Formula, Space group, System, Functional, Result
RuZrN2, No. 166, -, DFT (PBEsol), lowest optical phonon at the zone centre (negative if imaginary) 130.4 cm⁻¹
SnSiO4, No. 46, -, MACE-MPA-0 (machine-learned potential), lowest optical phonon at the zone centre (negative if imaginary) -124.1 cm⁻¹
Sb2SSeTe, -, "sheet, +1.5% biaxial strain in its plane", MACE-MPA-0 (machine-learned potential), lowest optical phonon at the zone centre (negative if imaginary) 36.67 cm⁻¹
carbon (C), -, "sheet, under an in-plane biaxial strain of -1.2%", DFT (PBEsol), lowest optical phonon at the zone centre (negative if imaginary) 871.4 cm⁻¹
ZnMgO2, No. 160, under biaxial strain of +2% in the (0001) plane, DFT (PBE), lowest optical phonon at the zone centre (negative if imaginary) 125.8 cm⁻¹; mean electronic relative permittivity 3.905
Zn5SSe2Te2, Imm2, -, PET-OMAD-S+D3(BJ) (machine-learned potential), lowest optical phonon at the zone centre (negative if imaginary) 40.47 cm⁻¹
V2SiN2S2, P-6m2, "-2.4% biaxial strain in the (0001) plane, other dimensions held", DFT (PBE), lowest optical phonon at the zone centre (negative if imaginary) 155.8 cm⁻¹
SnTiHfSiO8, No. 47, -, MACE-MPA-0 (machine-learned potential), lowest optical phonon at the zone centre (negative if imaginary) -226.7 cm⁻¹